DD-r2SCAN predicts that Os on Hf's site in monoclinic HfO2 (P21/c) (net spin 0 μB at charge -2 and 1 μB at charge -3) (remark: a lower electronic state was found; one charge is never the lowest (negative U); one vibration describes it poorly; from an extrapolated curve; such barriers missed their lab check, and real ones can be far lower) has an E_b (Marcus), electron capture, q = -2 of 0.22 eV.
DFT-HSE06 predicts that a substitutional Sb dopant complexed with H in an interstitial position in silicon-I (M_tot = 0 μ_B at q = +2, M_tot = 1 μ_B at q = +1) (remark: one charge is never the lowest (negative U); the pair isn't bound at some charges; such barriers missed their lab check, and real ones can be far lower) has an E_b (Marcus), electron capture, q = +2 of 0.71 eV, a classical thermal barrier for hole capture from the 1D configuration-coordinate model, starting charge state +1 of 2.10 eV and a Marcus activation energy for hole capture by the defect in charge state +1 of 1.37 eV.